Computed values

compound, symmetry, system, method, remark, result
clean (0001) surface of β-Si3N4, -, "surface Si atom (bonded to 3 N, and to Co of the adsorbate; 0.2 Å below the adsorbate-free surface's top heavy atom) beside intact adsorbed dicobalt hexacarbonyl tert-butylacetylene, coverage 0.67 per nm²", r2SCAN on r2SCAN+rVV10 geometries, "the surface is metastable, as it has a lower form; partly dissociated, with a bond stretched by over 18%; at best metastable, as a reacted form is lower; a bond of the surface opens", Bader charge on Si in the ground state 2.33 e; q_Bader(Si) with the core hole (hole charge included) 2.02 e
rutile SnO2, P42/mnm, "Ni on Sn's site, charge +1, spin 1/2, about C2v symmetry, nucleus: Sn with 6 O at 2.05 to 2.11 Å, 4.13 Å from the atom with the most spin, mean of 4 alike", HSE06, -, net spin within the atom's Voronoi cell 0.000 electrons